DFT results

compound  space group  functional  result
V4Mn3Co  Pmmm  DFT (r2SCAN)  elastic constant (C44) 102 GPa; elastic constant (C55) 91.6 GPa; elastic constant (C66) 103 GPa
1T-hafnium ditelluride  P-3m1  r2SCAN+rVV10  elastic constant (C11) 83.7 GPa; elastic constant (C12) 16.1 GPa; elastic constant (C13) 9.0 GPa; elastic constant (C33) 35.8 GPa; elastic constant (C44) 13.5 GPa; elastic constant (C14) -3.9 GPa
AgB3O5  Pna2_1  DFT (r2SCAN)  elastic constant (C44) 55.6 GPa; elastic constant (C55) 64.6 GPa; elastic constant (C66) 80.1 GPa
ZrZnGa  P6_3/mmc  DFT (r2SCAN)  elastic constant (C11) 240 GPa; elastic constant (C12) 58.3 GPa; elastic constant (C13) 82.9 GPa; elastic constant (C33) 170 GPa; elastic constant (C44) 103 GPa